Simulation summary

We ran HSE06 on a Cu atom occupying a Mn lattice site (Cu_Mn) in TaMnB4 [P6/mmm] (1 of 8 replaced) (remark: doubtful: it includes the strain energy of another functional's geometry) and found that its substitution energy is 1.92 eV.

When a Pb atom occupying a Ga lattice site (Pb_Ga) (site 1 of 3) in Y2RhNi3Ga4 [C222] (1 of 12 replaced) is calculated with optPBE-vdW (remark: doubtful: it includes the strain energy of another functional's geometry), the substitution energy is 1.33 eV.

We ran r²SCAN on a Fe atom occupying a Cu lattice site (Fe_Cu) in Ca3Ni4Cu4 [I-42m] (1 of 12 replaced) and found that its substitution energy is 0.72 eV.

We ran MACE-MPA-0 (machine-learned potential) on a Hf atom occupying a Zr lattice site (Hf_Zr) (13-fold site) in Zr6Sn2O [P4/mnc] (1 of 24 replaced) (remark: doubtful: it relaxed to a cell whose proportions differ from the given one's by over 8%) and found that its substitution energy is 0.19 eV.

We ran PBEsol on a H atom occupying an O lattice site (H_O) (site 2 of 2) in PdSO4 [C2/c] (1 of 32 replaced) and found that its substitution energy is 2.83 eV.

We ran PET-OMAD-S (machine-learned potential) on a N atom occupying a C lattice site (N_C) (next to 6 Zr) in ordered Hf0.5Zr1.5C [P-3m1] (1 of 12 replaced) and found that its substitution energy is -2.25 eV.

When a Ta atom occupying a Ti lattice site (Ta_Ti) in Ti3Ni2Au3 [P-62m] (1 of 9 replaced) is calculated with PBEsol, the substitution energy is 0.85 eV.

When Pb substituting for Si in Pt3Si [C2/m] (1 in 8) is calculated with HSE06, the substitution energy is 2.68 eV.

We ran PBEsol on a Ge atom occupying an As lattice site (Ge_As) (site 6 of 6) in InGa3Al2As6 [P1] (1 of 12 replaced) and found that its substitution energy is 1.51 eV.

When a Sc atom occupying a Ti lattice site (Sc_Ti) in TiS [P63/mmc] (1 of 18 replaced) is calculated with r2SCAN+rVV10, the substitution energy is -0.61 eV.

We ran PET-OMat-S (machine-learned potential) on S substituting for P in chalcopyrite CdGeP2 [I-42d] (1 in 16) and found that its substitution energy is -0.15 eV.

When a Sb atom occupying a Mo lattice site (Sb_Mo) in monoclinic ZnMoO4 (1 of 4 replaced) is calculated with SOGGA11 (remark: doubtful: it includes the strain energy of another functional's geometry), the substitution energy is 4.45 eV.

When Hg substituting for In in InGaSb2 [C222] (1 in 8) is calculated with PBEsol, the substitution energy is 0.08 eV.

When a Cd atom occupying an Y lattice site (Cd_Y) (site 2 of 2) in CaY2ZrO6 [R3] (1 of 8 replaced) is calculated with r²SCAN, the substitution energy is 8.46 eV.

We ran HSE06 on Au substituting for Cu in La2Cu2Ga [C2/m] (1 in 14) (remark: doubtful: it includes the strain energy of another functional's geometry) and found that its substitution energy is -1.03 eV.

We ran LDA on an As atom occupying a S lattice site (As_S) (6-fold site) in AgBi2S3F [P21/m] (1 of 12 replaced) and found that its substitution energy is 1.34 eV.

When a Pb atom occupying a Ga lattice site (Pb_Ga) in Zr4GaGe7 [C2] (1 of 4 replaced) is calculated with r²SCAN, the substitution energy is 1.12 eV.

When a Ti atom occupying a Zr lattice site (Ti_Zr) (site 3 of 3) in Zr5Ru [P4/mmm] (1 of 20 replaced) is calculated with r²SCAN, the substitution energy is 0.24 eV.

We ran HSE06+D3(BJ) on Co substituting for Te in hexagonal GaTe [P63/mmc] (1 in 16) (remark: doubtful: it includes the strain energy of another functional's geometry) and found that its substitution energy is 3.20 eV.

We ran r²SCAN on a Sr atom occupying a La lattice site (Sr_La) in LaPdGa5 [P4/mmm] (1 of 4 replaced) and found that its substitution energy is 1.12 eV.

When O substituting for B in AlB2-type YB2 [P6/mmm] (1 in 16) is calculated with HSE06 (remark: doubtful: it includes the strain energy of another functional's geometry), the substitution energy is -1.86 eV.

When a Tl atom occupying a Sn lattice site (Tl_Sn) in cubic SnTe (1 of 16 replaced) is calculated with PBEsol (remark: doubtful), the substitution energy is 0.17 eV.

When S substituting for O (4-fold site) in Cu2ZnSiO4 [C2/m] (1 in 16) is calculated with r2SCAN+rVV10, the substitution energy is 3.70 eV.

We ran r²SCAN on an As atom occupying a Si lattice site (As_Si) (site 2 of 2) in 4H-SiC (1 of 16 replaced) and found that its substitution energy is 3.78 eV.